Compound, Case, Functional, Remark, Result
"a 3-atom Zn cluster on hydroxylated α-Al2O3(0001), with 15.3 bridging OH per nm²", "lowest form found, unreacted with the surface", r²SCAN+rVV10, this method missed its lab check; the flat form isn't level, "Eb/n relative to isolated adatoms (positive = attractive) 0.16 eV; single-atom removal energy, referenced to an isolated adatom on the surface 0.46 eV; energy per metal atom referenced to the bulk phase of the metal 1.26 eV; average energy per atom needed to remove all atoms of the cluster from the surface to vacuum as free atoms 0.43 eV"
2-atom bismuth cluster supported on monolayer SnS2 in the 1T phase, "best structure from the search, no reaction with the substrate", rev-vdW-DF2, the same calculation in r2SCAN+rVV10 missed its lab check; the intact adatom is only metastable, "Eb/n relative to isolated adatoms (positive = attractive) 0.48 eV; single-atom removal energy, referenced to an isolated adatom on the surface 0.96 eV"
"4-atom Zn cluster supported on H-covered Ru(0001) (one full layer of H, all in fcc hollows)", "best structure from the search, no reaction with the substrate", PBEsol, "the same calculation in r2SCAN+rVV10 missed its lab check; a larger cell may hold a lower, longer shape", "Eb/n relative to isolated adatoms (positive = attractive) 0.47 eV; single-atom removal energy, referenced to an isolated adatom on the surface 0.53 eV; energy per metal atom referenced to the bulk phase of the metal 0.42 eV; average energy per atom needed to remove all atoms of the cluster from the surface to vacuum as free atoms 1.16 eV"
a 4-atom Pt cluster on monolayer 1T-PtSe2, "lowest form found, unreacted with the surface", rev-vdW-DF2, the same calculation in r2SCAN+rVV10 missed its lab check; rests on an intact structure that is metastable against reacting with the surface, "Eb/n relative to isolated adatoms (positive = attractive) 0.81 eV; single-atom removal energy, referenced to an isolated adatom on the surface 1.50 eV; energy per metal atom referenced to the bulk phase of the metal 1.88 eV; reaction energy for dissociation into adsorbed fragments of 2 and 2 atoms 2.02 eV"
2-atom Fe nanocluster on adsorbate-free beta-Si3N4(0001), "best structure from the search, no reaction with the substrate", HSE06+D3(BJ)//r²SCAN+rVV10, "the same calculation in r2SCAN+rVV10 missed its lab check; the surface is metastable, as it has a lower form", "Eb/n relative to isolated adatoms (positive = attractive) -0.36 eV; single-atom removal energy, referenced to an isolated adatom on the surface -0.71 eV; average energy per atom needed to remove all atoms of the cluster from the surface to vacuum as free atoms 4.01 eV"
a 6-atom Al cluster on bare TaC(100), "lowest form found, unreacted with the surface", r²SCAN+rVV10, this method missed its lab check, Eb/n relative to isolated adatoms (positive = attractive) 0.32 eV; energy per metal atom referenced to the bulk phase of the metal 0.07 eV; average energy per atom needed to remove all atoms of the cluster from the surface to vacuum as free atoms 3.67 eV; reaction energy for dissociation into adsorbed fragments of 4 and 2 atoms 0.10 eV; reaction energy for dissociation into adsorbed fragments of 3 and 3 atoms 0.32 eV
In_6 on clean RuO2(110), "best structure from the search, no reaction with the substrate", PBEsol, "the same calculation in r2SCAN+rVV10 missed its lab check; a larger cell may hold a lower, longer shape; the slab's magnetism may be an artefact", "Eb/n relative to isolated adatoms (positive = attractive) -0.09 eV; single-atom removal energy, referenced to an isolated adatom on the surface -0.41 eV; average energy per atom needed to remove all atoms of the cluster from the surface to vacuum as free atoms 2.99 eV; reaction energy for dissociation into adsorbed fragments of 4 and 2 atoms -0.52 eV; reaction energy for dissociation into adsorbed fragments of 3 and 3 atoms -0.42 eV"
Fe_2 cluster on H-terminated 4H-SiC(0001) (one H per top-layer Si atom), "putative global minimum, including any reaction with the surface", HSE06+D3(BJ)//r²SCAN+rVV10, "the same calculation in r2SCAN+rVV10 missed its lab check; it reacts with the surface, and a lower structure may well be missing", Eb/n relative to isolated adatoms (positive = attractive) 0.47 eV; average energy per atom needed to remove all atoms of the cluster from the surface to vacuum as free atoms 1.43 eV
Ir_2 on clean monoclinic ZrO2(-111), "best structure from the search, no reaction with the substrate", r²SCAN+rVV10, this method missed its lab check; rests on an intact structure that is metastable against reacting with the surface, "Eb/n relative to isolated adatoms (positive = attractive) 1.11 eV; single-atom removal energy, referenced to an isolated adatom on the surface 2.22 eV; energy per metal atom referenced to the bulk phase of the metal 3.36 eV; average energy per atom needed to remove all atoms of the cluster from the surface to vacuum as free atoms 4.22 eV"
"a 4-atom Rh cluster on θ-TaN(0001), with a full layer of NH in the places of the next N", "lowest form found, unreacted with the surface", PBEsol, the same calculation in r2SCAN+rVV10 missed its lab check; the intact adatom is only metastable; rests on an intact structure that is metastable against reacting with the surface; an idealized termination, Eb/n relative to isolated adatoms (positive = attractive) 1.10 eV
Zn_5 on clean MgO(100), "best structure from the search, no reaction with the substrate", r²SCAN+rVV10, "this method missed its lab check; a larger cell may hold a lower, longer shape", "Eb/n relative to isolated adatoms (positive = attractive) 0.32 eV; single-atom removal energy, referenced to an isolated adatom on the surface 0.34 eV; energy per metal atom referenced to the bulk phase of the metal 1.07 eV; average energy per atom needed to remove all atoms of the cluster from the surface to vacuum as free atoms 0.62 eV; reaction energy for dissociation into adsorbed fragments of 3 and 2 atoms 0.94 eV"
Mg_2 on Si(100)-(2×1) fully terminated by H at one H per dimer atom, "best structure from the search, no reaction with the substrate", HSE06+D3(BJ)//r²SCAN+rVV10, the same calculation in r2SCAN+rVV10 missed its lab check; the intact adatom is only metastable, "Eb/n relative to isolated adatoms (positive = attractive) 0.12 eV; single-atom removal energy, referenced to an isolated adatom on the surface 0.25 eV"
Zn_6 cluster supported on a MoTe2 monolayer, "best structure from the search, no reaction with the substrate", PBEsol, "the same calculation in r2SCAN+rVV10 missed its lab check; a larger cell may hold a lower, longer shape", "Eb/n relative to isolated adatoms (positive = attractive) 0.37 eV; single-atom removal energy, referenced to an isolated adatom on the surface 0.43 eV; energy per metal atom referenced to the bulk phase of the metal 1.01 eV; average energy per atom needed to remove all atoms of the cluster from the surface to vacuum as free atoms 0.57 eV; reaction energy for dissociation into adsorbed fragments of 4 and 2 atoms 0.71 eV; reaction energy for dissociation into adsorbed fragments of 3 and 3 atoms 0.47 eV"
a 5-atom Al cluster on bare RuAl(110), "lowest form found, unreacted with the surface", RPBE, "the same calculation in r2SCAN+rVV10 missed its lab check; a larger cell may hold a lower, longer shape", "Eb/n relative to isolated adatoms (positive = attractive) 0.00 eV; single-atom removal energy, referenced to an isolated adatom on the surface 0.09 eV; energy per metal atom referenced to the bulk phase of the metal -0.61 eV; average energy per atom needed to remove all atoms of the cluster from the surface to vacuum as free atoms 3.77 eV; reaction energy for dissociation into adsorbed fragments of 3 and 2 atoms -0.13 eV"
Re_3 cluster adsorbed on Ir(111), "best structure from the search, no reaction with the substrate", RPBE, the same calculation in r2SCAN+rVV10 missed its lab check, "Eb/n relative to isolated adatoms (positive = attractive) 0.67 eV; single-atom removal energy, referenced to an isolated adatom on the surface 1.42 eV; energy per metal atom referenced to the bulk phase of the metal 1.49 eV; average energy per atom needed to remove all atoms of the cluster from the surface to vacuum as free atoms 5.55 eV"
a 4-atom W cluster on α-cristobalite SiO2(101) with 2.4 OSiMe3 and 2.4 OH per nm², "lowest form found, unreacted with the surface", HSE06+D3(BJ)//r²SCAN+rVV10, the same calculation in r2SCAN+rVV10 missed its lab check; may include a change of the surface itself; an atom lies within the surface; rests on an intact structure that is metastable against reacting with the surface, Eb/n relative to isolated adatoms (positive = attractive) 3.04 eV; average energy per atom needed to remove all atoms of the cluster from the surface to vacuum as free atoms 3.72 eV; reaction energy for dissociation into adsorbed fragments of 2 and 2 atoms 4.87 eV